Calculated properties

According to r2SCAN+rVV10, a chemically disordered alloy of Zn$_x$Ge$_{1-x}$Te (x = 0.857) (F$\bar{4}$3m, No. 216) has a formation energy of -0.40 eV/atom. At the r²SCAN level, a random alloy of Sc0.25Dy0.75AlO3 (Pnma) shows a formation energy of -3.63 eV/atom. As measured, AlF3 (R-3c) has a formation enthalpy of -1504 kJ/mol (298 K). According to r²SCAN, AlF3 (Cmcm) has a formation energy of -3.86 eV/atom. According to r2SCAN+rVV10, a chemically disordered alloy of Cd$_x$Mg$_{1-x}$GeAs$_2$ (x = 0.625) (I$\bar{4}$2d, No. 122) has a formation energy of -0.21 eV/atom. At the r²SCAN level, rynersonite (CaTa$_2$O$_6$) shows a formation energy of -3.29 eV/atom. According to r2SCAN+rVV10, CoCrTe$_4$ (P2/m, No. 10) has a formation energy of -0.23 eV/atom. According to r²SCAN, a random alloy of NbVCAs (P63/mmc) has a formation energy of -0.65 eV/atom. According to r²SCAN, NaGdS$_2$ (R$\bar{3}$m, No. 166) has a formation energy of -2.10 eV/atom. At the r2SCAN+rVV10 level, Ca$_2$Ni (Pnma, No. 62) shows a formation energy of -0.06 eV/atom. At the r²SCAN level, a random alloy of Sc0.5Mg0.5Ni2Sn (Fm-3m) shows a formation energy of -0.38 eV/atom. At the r²SCAN level, a random alloy of Ba0.35Ca0.65WO4 (C2/c) shows a formation energy of -2.85 eV/atom. According to r2SCAN+rVV10, La3P2 (P-3m1) has a formation energy of -1.42 eV/atom. At the r2SCAN+U level, a chemically disordered alloy of Ni$_x$Cr$_{1-x}$O (x = 0.875) (Fm$\bar{3}$m, No. 225) shows a formation energy of -1.27 eV/atom. According to r²SCAN, Ba$_2$ZnF$_6$ (I4/mmm, No. 139) has a formation energy of -3.66 eV/atom. At the r2SCAN+rVV10 level, LiPdPaS$_3$ (Cmcm, No. 63) shows a formation energy of -1.41 eV/atom. At the r2SCAN+rVV10 level, PbHI$_3$ (P$\bar{1}$, No. 2) shows a formation energy of -0.40 eV/atom.